Formula	Theory	log₁₀ of the free-hole density nh in cm⁻³	Common logarithm of the solubility per cubic centimeter	Supersaturation expressed as a chemical potential difference [eV]
GaAs with 40% GaP, doped with 10^16.87 cm⁻³ Be, grown at 720 °C with anion share 0.4	r²SCAN	16.85	20.15	-1.14